{"formula": "the aqueous cleavage of the Si-O bond of Si(OH)3-OCH3 (a cluster model of deposited SiO2) by HF2⁻", "case": "3 further explicit waters, etchant at 1 mol/L, associative path", "xc": "DLPNO-CCSD(T)/CBS//B3LYP-D4 plus ωB97M-V/SMD solvation", "remark": "this method missed its lab check", "G(product complex) − G(separated reactants) at 25 °C [kJ/mol]": -1.8}
{"formula": "amorphous SiO₂ surface with an OH density of 4.1 nm⁻²", "case": "reaction PhSH → SPh* + H* (by S-H scission, opening one of the surface's Si-O bonds; PhSH = benzenethiol), supercell area of 1.45 nm²", "xc": "r2SCAN+rVV10", "remark": "this method missed its lab check on barriers; one patch of a glass that a learned potential made; the slab has a lower form", "reaction barrier from the adsorbed state [eV]": 1.52, "saddle-point energy relative to the isolated reactants [eV]": 0.58}
{"formula": "In₂O₃ with an amorphous structure", "case": "In atom (bonded to 6 O; 3.66 Å from the defect) at an O vacancy (charge +2; the missing O was bonded to 3 In; nearest metals In at 2.5 Å, In at 2.7 Å, In at 2.8 Å, In at 2.9 Å and In at 3.6 Å)", "xc": "r²SCAN", "remark": "not checked against measurements; a learned potential made the glass; without the cell's charged background, about 0.2 eV higher per unit of positive charge; with the core hole its sign may differ", "In 1s BE shift (initial state only) vs. mean In BE of the defect-free film [eV]": -0.09, "initial-state In 1s core-level binding energy shift relative to the same atom in the defect-free structure [eV]": 0.00}
{"formula": "amorphous oxide with a metal composition of In:Ga:Zn = 3:2:1", "case": "Ga atom (bonded to 4 O; 3.19 Å from the defect) at an O vacancy holding one H (charge +1; as H on metal; the missing O was bonded to 2 In and 1 Zn; nearest metals In at 1.9 Å, Zn at 2.3 Å, In at 2.6 Å, Ga at 2.9 Å and Ga at 3.3 Å)", "xc": "LAK on r2SCAN geometries", "remark": "such values missed their lab check; a learned potential made the glass; includes a lasting rearrangement of the glass; the sign means little, as η is near 1", "⁷¹Ga quadrupole coupling C_Q (eQV_zz/h) [MHz]": -9.7}
{"formula": "Ce-doped InGaZnO₄ (R3m, 11.1% of Ga sites substituted, 1.4×10²¹ cm⁻³)", "case": "crystal with Ga and Zn in separate layers, periodic array of neutral dopants, at the undoped r2SCAN lattice, site symmetry m", "xc": "r²SCAN", "remark": "not checked against measurements; the cell's shape limits the site symmetry", "mean bond distance between the cerium atom and its first neighbours [Å]": 2.195, "shortest Ce nearest-neighbor distance [Å]": 2.174, "longest first-neighbour distance around the cerium atom [Å]": 2.225, "deviation of the cerium position from the ideal site [Å]": 0.08, "mean nearest-neighbour distance at the substitution site in the pristine host [Å]": 1.932}
{"formula": "fourth transition state in the aqueous cleavage of the Si-N bond of Si(NH2)2F-NHSiH3 (a cluster model of silicon nitride) by HF", "case": "6 further explicit waters, etchant at 1 mol/L, associative path; at this point: 2 H transfers", "xc": "B3LYP-D4/C-PCM", "Si–N_LG distance (LG: leaving group) [Å]": 1.776, "magnitude of the unstable-mode frequency [1/cm]": 722}
{"formula": "adsorbed CH on Si-terminated PtSi(011), with lattice axes ordered b < a < c", "case": "A = 1.58 nm²", "xc": "rev-vdW-DF2", "remark": "the surface itself rearranges", "surface work function at 7.6 adsorbates/nm² [eV]": 4.24, "layer-averaged Bader charge of the adsorbates at a surface density of 7.6 nm⁻² [e]": -1.32, "surface work function at 8.2 adsorbates/nm² [eV]": 4.21, "layer-averaged Bader charge of the adsorbates at a surface density of 8.2 nm⁻² [e]": -1.29, "surface work function at 10.1 adsorbates/nm² [eV]": 4.00, "layer-averaged Bader charge of the adsorbates at a surface density of 10.1 nm⁻² [e]": -1.36}
{"formula": "amorphous oxide with a metal composition of In:Ga:Zn = 2:1:2", "case": "O atom (bonded to 1 In, 1 Ga and 2 Zn; 3.95 Å from the defect) at an O vacancy holding one H (charge -1; as H on metal; the missing O was bonded to 2 Ga and 1 Zn; nearest metals Zn at 1.7 Å, Ga at 1.8 Å, Ga at 2.6 Å, Zn at 2.9 Å and In at 3.2 Å)", "xc": "LAK on r2SCAN geometries", "remark": "such values missed their lab check; a learned potential made the glass; it may ionize in a larger cell; metals trap two of the electrons, and in HSE06 such forms are almost never as stable as charge +1; includes a lasting rearrangement of the glass", "NQCC C_Q for ¹⁷O [MHz]": 3.59}
{"formula": "Ti_4/ZrN(100) (clean surface)", "case": "lowest-energy structure lying parallel to the surface", "xc": "r2SCAN+rVV10", "remark": "its magnetic state differs between methods", "minimum Ti–Ti distance within the cluster [Å]": 2.85, "closest contact with a surface N atom [Å]": 1.98, "overall charge state of the cluster from Bader charge analysis [e]": 1.14, "net Hirshfeld spin moment of the cluster [μ_B]": 5.2, "adhesion energy from a single-point free-cluster reference at the supported geometry (positive if bound) [eV]": 11.73}
{"formula": "cubic Sc2O3", "sg": "Ia-3", "case": "interstitial F", "xc": "DD-RSH-CAM", "d_min(F–Sc), q = -1 [Å]": 2.16}
{"formula": "H2Se adsorbed on β-Si3N4(0001) with 6.0 NH2 and 6.0 NH per nm²", "case": "coverage 0.67 per nm², intact", "xc": "r2SCAN+rVV10", "remark": "at best metastable, as a reacted form is lower in r2SCAN+rVV10", "E_def(surface) [eV]": 0.02, "deformation energy of the adsorbate [eV]": 0.00, "interaction energy between the deformed adsorbate and the deformed surface [eV]": -0.34, "non-local dispersion part of the adsorption energy [eV]": -0.14, "ΔZPE of adsorption [eV]": 0.05, "maximum adsorbate vibrational wavenumber (harmonic approximation) [1/cm]": 2394}
{"formula": "amorphous InGaO_x (In/Ga = 1/2)", "case": "O atom (bonded to 2 In and 1 Ga at 1.82 to 2.11 Å), quenched structure 1, no defects", "xc": "r²SCAN", "remark": "such values missed their lab check; a learned potential made the glass", "NQCC C_Q for ¹⁷O [MHz]": 5.00, "electric field gradient asymmetry parameter": 0.20}
{"formula": "amorphous InGaO_x (In/Ga = 3/1)", "case": "O atom (neighbours Ga at 2.00 Å (which has 5 O), In at 2.09 Å (5 O), In at 2.14 Å (6 O), In at 2.18 Å (5 O)), quenched structure 1, no defects", "xc": "r²SCAN", "remark": "not checked against measurements; a learned potential made the glass", "O 1s BE shift (initial state only) vs. mean O BE of the defect-free film [eV]": 0.30}
{"formula": "melt-quenched amorphous InGaZnO₄ (quench rate 270 K/ps)", "case": "O atom (bonded to 1 In and 3 Zn; 3.09 Å from the defect) at an O vacancy holding two H (charge 0; as two H on metals; the missing O was bonded to 3 Zn; nearest metals Zn at 1.6 Å, Zn at 2.1 Å, Zn at 2.3 Å, Zn at 3.1 Å and In at 3.7 Å)", "xc": "r²SCAN", "remark": "such values missed their lab check; a learned potential made the glass", "NQCC C_Q for ¹⁷O [MHz]": -1.23, "electric field gradient asymmetry parameter": 0.75}
{"formula": "rocksalt ScSe", "sg": "Fm3̄m, No. 225", "case": "r2SCAN lattice parameters and atomic positions", "xc": "PBEsol + Boltzmann transport with a constant mean free path", "remark": "the same calculation in r2SCAN missed its lab check; the lattice has imaginary phonons at 295 K in one or more functionals", "apparent carrier conc. n_Hall at 295 K (from magnitude of avg. R_H) [×10²² cm⁻³]": 3.07, "μ_H(295 K) per nm of mean free path [cm2/V·s]": 2.13}
{"formula": "P42/nmc tetragonal Hf₀.₅Zr₀.₅O₂ containing 12.5% lutetium and 12.5% niobium on the metal sites", "case": "zero stress, one Hf₁₂Zr₁₂Lu₄Nb₄O₆₄ special quasirandom structure (SQS)", "xc": "r2SCAN+rVV10", "remark": "not checked against measurements", "smallest pseudocubic lattice constant [Å]": 5.079, "intermediate axis length of the pseudocubic unit cell [Å]": 5.093, "largest pseudocubic lattice parameter [Å]": 5.181}
{"formula": "gaseous ClNO", "case": "name: nitrosyl chloride", "xc": "binary-encounter-Bethe (BEB) theory on Hartree-Fock orbitals with an ωB97M-V threshold", "remark": "not checked against measurements", "electron-impact TICS at 12 eV [Å²]": 0.0573, "electron-impact TICS at 15 eV [Å²]": 0.731, "electron-impact TICS at 20 eV [Å²]": 1.84, "electron-impact TICS at 30 eV [Å²]": 3.64, "electron-impact TICS at 50 eV [Å²]": 5.34, "electron-impact TICS at 70 eV [Å²]": 5.82}
{"formula": "loss of Cl⁺ from gas-phase ZrCl(NH₂)⁺ leaving neutral Zr(NH₂)", "xc": "ωB97M-V//ωB97X-D3(BJ)", "remark": "not checked against measurements; a ground state's spin is unsure", "energy change on dissociation at 0 K [eV]": 11.62}
{"formula": "zincblende SiGe", "sg": "F4̄3m, No. 216", "case": "substitutional manganese impurity at the silicon site (MnSi), chemically ordered alloy, total spin moment of 2 μ_B in the +1 charge state and 3 μ_B in the 0 charge state", "xc": "HSE", "remark": "may be a broken-symmetry spin state; the carrier changes its orbital on the way; from an extrapolated curve; such barriers missed their lab check, and real ones can be far lower", "height of the crossing point above the initial-state minimum in the configuration coordinate diagram, electron capture at q = +1 [eV]": 2.37}
{"formula": "C at the Σ9 (114)[1-10] symmetric tilt grain boundary in bcc W", "case": "interstitial, 4.69 solute atoms per nm²", "xc": "LAK + Landauer transport", "remark": "the same calculation in r2SCAN missed its lab check on pure metals' clean boundaries; the functionals differ widely on the added resistance; may not be converged", "excess specific resistance relative to the clean boundary [fΩ m²]": 0.18, "specific resistance (resistance × area) [fΩ m²]": 1.72, "average probability of electron reflection [%]": 56.8, "area-normalized Landauer conductance [×10¹⁵ S/m²]": 0.3299}
{"formula": "rearranged form of bare C54-TiSi2(001), after adsorbing 0.6 Cl per nm²", "case": "reaction Cl(g) → Cl(surface), cell area 1.57 nm²", "xc": "RPBE//r2SCAN+rVV10", "remark": "not checked against measurements; a rebuilt layer, which a real surface needn't reach", "coverage-averaged reaction energy, 0 → this coverage [eV]": -3.33}
{"formula": "HfC", "sg": "Fm3̄m, No. 225", "case": "substitutional copper impurity at the carbon site (CuC)", "xc": "optB86b-vdW on r2SCAN geometries", "remark": "not checked against measurements", "Cu impurity formation energy, referenced to bulk Cu and diamond [eV]": 3.37}
{"formula": "outward diffusion of H at the Ir(111) surface", "case": "the most weakly bound atom of an adsorbed layer of 10.3 H atoms/nm² (6 per cell), with the others left on the surface, from its most stable site up to 2.15 Å deep to that on the surface, no tunneling", "xc": "r2SCAN+rVV10 + harmonic transition-state theory on rescaled rev-vdW-DF2 geometries and vibrations", "remark": "not checked against measurements; metastable, as a structure with another adatom moved lies lower; a lower route may have been missed; the saddle leads to a state with another adatom moved", "common logarithm of the first-order rate constant (s⁻¹) at 200 °C": 12.6, "common logarithm of the first-order rate constant (s⁻¹) at 300 °C": 12.7, "common logarithm of the first-order rate constant (s⁻¹) at 400 °C": 12.8}
{"formula": "adsorbate-free Mo(110)", "case": "C atom (in C8H13Pt; bonded to H and 2 C, and to 3 Mo of the surface; one of 2 alike) of the adsorbed product of the step Pt(MeCp)Me3 → Pt(MeCp)Me2* + Me*, surface coverage 0.89 nm⁻²", "xc": "r2SCAN ΔSCF on r2SCAN+rVV10 geometries", "remark": "its lab check passed, but had no case like this; the product may have lower forms", "C 1s XPS peak position on a Fermi-referenced binding-energy scale calibrated with one measured line [eV]": 284.28}